At the r2SCAN+rVV10 level, a-Si<sub>0.79</sub>B<sub>0.21</sub>O<sub>1.426</sub>N<sub>0.313</sub> (remark: a learned potential made the glass) shows a density (d) of 2.265 g/cm^3, a Young's modulus of elasticity of 78.5 GPa, a mean number of nearest neighbours around a cation of 3.76, an average bond length of 1.607 Å and a ΔE<sub>form</sub> of -2.48 eV atom⁻¹.
According to a learned potential, a-As<sub>27</sub>Si<sub>19</sub>Ge<sub>14</sub>Te<sub>32.8</sub>Se<sub>7.2</sub> has a mass per unit volume of 4.519 g/cm^3, a number density n of 32.68 atoms/nm³ and a mean coordination number ⟨r⟩ of 2.952.
At the r2SCAN+rVV10 level, a-Sn<sub>15</sub>Se<sub>85</sub> (remark: a learned potential made the glass) shows a density (d) of 4.492 g/cm^3, a Young's modulus of elasticity of 13.2 GPa, a mean coordination of 2.32, an average bond length of 2.472 Å and a ΔE<sub>form</sub> of -0.0771 eV atom⁻¹.
At the r2SCAN+rVV10 level, amorphous 62.5SiO<sub>2</sub>–25Al<sub>2</sub>O<sub>3</sub>–12.5TiO<sub>2</sub> (mol%) (remark: a learned potential made the glass) shows a density (d) of 2.728 g/cm^3, a Young's modulus of elasticity of 96.5 GPa, a mean number of nearest neighbours around a cation of 4.21, an average bond length of 1.717 Å and a ΔE<sub>form</sub> of -3.05 eV atom⁻¹.
According to DFT (r2SCAN), Co<sub>65</sub>P<sub>19</sub>Ta<sub>16</sub> amorphous alloy (remark: a learned potential made the glass) has a density (d) of 10.28 g/cm^3, a mean coordination of 12.1, an average bond length of 2.557 Å and a ΔE<sub>form</sub> of -0.196 eV atom⁻¹.
According to r2SCAN+rVV10, amorphous 61.7SiO<sub>2</sub>–14.2Li<sub>2</sub>O–9.3Al<sub>2</sub>O<sub>3</sub>–14.8SrO (mol%) (remark: a learned potential made the glass) has a density (d) of 2.757 g/cm^3, a Young's modulus of elasticity of 71.4 GPa, a mean number of nearest neighbours around a cation of 4.34, an average bond length of 1.917 Å and a ΔE<sub>form</sub> of -3.00 eV atom⁻¹.
According to r2SCAN+rVV10, amorphous 84.4SiO<sub>2</sub>–11Al<sub>2</sub>O<sub>3</sub>–4.6B<sub>2</sub>O<sub>3</sub> (mol%) (remark: a learned potential made the glass) has a density (d) of 2.247 g/cm^3, a Young's modulus of elasticity of 63.4 GPa, a mean number of nearest neighbours around a cation of 3.95, an average bond length of 1.628 Å and a ΔE<sub>form</sub> of -2.95 eV atom⁻¹.
At the r2SCAN+rVV10 level, a-Si<sub>0.51</sub>Al<sub>0.49</sub>O<sub>1.009</sub>N<sub>0.497</sub> (remark: a learned potential made the glass) shows a density (d) of 2.910 g/cm^3, a Young's modulus of elasticity of 154 GPa, a mean number of nearest neighbours around a cation of 4.20, an average bond length of 1.761 Å and a ΔE<sub>form</sub> of -2.38 eV atom⁻¹.
According to DFT (r2SCAN), amorphous Fe33Co29B19Nb19 (remark: a learned potential made the glass) has a density (d) of 8.004 g/cm^3, a mean coordination of 12.1, an average bond length of 2.533 Å and a ΔE<sub>form</sub> of -0.0175 eV atom⁻¹.
At the r2SCAN+rVV10 level, amorphous 58.1HfO<sub>2</sub>–34.4ZrO<sub>2</sub>–7.5La<sub>2</sub>O<sub>3</sub> (mol%) (remark: a learned potential made the glass) shows a density (d) of 7.565 g/cm^3, a Young's modulus of elasticity of 125 GPa, a mean number of nearest neighbours around a cation of 6.38, an average bond length of 2.169 Å and a ΔE<sub>form</sub> of -3.71 eV atom⁻¹.
According to r2SCAN+rVV10, amorphous 60La<sub>2</sub>O<sub>3</sub>–40Al<sub>2</sub>O<sub>3</sub> (mol%) (remark: a learned potential made the glass) has a density (d) of 5.286 g/cm^3, a Young's modulus of elasticity of 86.8 GPa, a mean number of nearest neighbours around a cation of 5.74, an average bond length of 2.278 Å and a ΔE<sub>form</sub> of -3.54 eV atom⁻¹.
At the r2SCAN+rVV10 level, amorphous 40WO<sub>3</sub>–60TeO<sub>2</sub> (mol%) (remark: a learned potential made the glass) shows a density (d) of 5.992 g/cm^3, a Young's modulus of elasticity of 44.5 GPa, a mean number of nearest neighbours around a cation of 4.68, an average bond length of 1.929 Å and a ΔE<sub>form</sub> of -1.62 eV atom⁻¹.
According to r2SCAN+rVV10, amorphous La34Ti13Te53 oxide (remark: a learned potential made the glass) has a density (d) of 5.442 g/cm^3, a Young's modulus of elasticity of 51.5 GPa, a mean number of nearest neighbours around a cation of 5.23, an average bond length of 2.222 Å and a ΔE<sub>form</sub> of -2.29 eV atom⁻¹.
At the r2SCAN+rVV10 level, amorphous 87SiO<sub>2</sub>–13La<sub>2</sub>O<sub>3</sub> (mol%) (remark: a learned potential made the glass) shows a density (d) of 3.334 g/cm^3, a Young's modulus of elasticity of 64.1 GPa, a mean number of nearest neighbours around a cation of 4.56, an average bond length of 1.910 Å and a ΔE<sub>form</sub> of -3.16 eV atom⁻¹.
At the r2SCAN+rVV10 level, a-Sb<sub>21</sub>Ge<sub>18</sub>Se<sub>61</sub> (remark: a learned potential made the glass) shows a density (d) of 4.768 g/cm^3, a Young's modulus of elasticity of 18.4 GPa, a mean coordination of 2.60, an average bond length of 2.515 Å and a ΔE<sub>form</sub> of -0.195 eV atom⁻¹.
According to a learned potential, a-Si<sub>0.6</sub>Al<sub>0.4</sub>O<sub>0.9</sub>N<sub>0.6</sub> has a mass per unit volume of 2.783 g/cm^3, a number density n of 83.04 atoms/nm³ and a mean cation co-ordination number of 4.082.
At the r2SCAN+rVV10 level, a-Sb<sub>31</sub>S<sub>54</sub>Se<sub>15</sub> (remark: a learned potential made the glass) shows a density (d) of 3.996 g/cm^3, a Young's modulus of elasticity of 19.7 GPa, an average bond length of 2.468 Å and a ΔE<sub>form</sub> of -0.113 eV atom⁻¹.
At the r2SCAN+rVV10 level, amorphous 62.7HfO<sub>2</sub>–29.2SiO<sub>2</sub>–8.1Al<sub>2</sub>O<sub>3</sub> (mol%) (remark: a learned potential made the glass) shows a density (d) of 6.528 g/cm^3, a Young's modulus of elasticity of 113 GPa, a mean number of nearest neighbours around a cation of 5.33, an average bond length of 1.967 Å and a ΔE<sub>form</sub> of -3.40 eV atom⁻¹.
According to r2SCAN+rVV10, amorphous Hf63Si30Mg7 oxide (remark: a learned potential made the glass) has a density (d) of 6.905 g/cm^3, a Young's modulus of elasticity of 119 GPa, a mean number of nearest neighbours around a cation of 5.44, an average bond length of 1.990 Å and a ΔE<sub>form</sub> of -3.44 eV atom⁻¹.
At the a learned potential level, amorphous La50Al28Si22 oxide shows a mass per unit volume of 4.711 g/cm^3, a number density n of 67.97 atoms/nm³ and a mean cation co-ordination number of 5.61.
At the r2SCAN+rVV10 level, a-Ge<sub>22</sub>In<sub>6</sub>Se<sub>72</sub> (remark: a learned potential made the glass) shows a density (d) of 4.332 g/cm^3, a Young's modulus of elasticity of 16.6 GPa, a mean coordination of 2.63, an average bond length of 2.425 Å and a ΔE<sub>form</sub> of -0.201 eV atom⁻¹.
At the a learned potential level, amorphous Ge16S84 shows a mass per unit volume of 2.236 g/cm^3, a number density n of 34.92 atoms/nm³ and a mean coordination number ⟨r⟩ of 2.322.
According to r2SCAN+rVV10, amorphous 70.1SiO<sub>2</sub>–22.7B<sub>2</sub>O<sub>3</sub>–7.1La<sub>2</sub>O<sub>3</sub> (mol%) (remark: a learned potential made the glass) has a density (d) of 2.618 g/cm^3, a Young's modulus of elasticity of 46.2 GPa, a mean number of nearest neighbours around a cation of 3.93, an average bond length of 1.715 Å and a ΔE<sub>form</sub> of -2.91 eV atom⁻¹.
At the r2SCAN+rVV10 level, amorphous 70.1ZnO–9.6In<sub>2</sub>O<sub>3</sub>–16.9GeO<sub>2</sub>–3.4Ga<sub>2</sub>O<sub>3</sub> (mol%) (remark: a learned potential made the glass) shows a density (d) of 5.667 g/cm^3, a Young's modulus of elasticity of 92.7 GPa, a mean number of nearest neighbours around a cation of 4.53, an average bond length of 1.991 Å and a ΔE<sub>form</sub> of -1.68 eV atom⁻¹.